Simulation summary

Li2PdGa in F-43m | r2SCAN | V/N 13.8 A^3/atom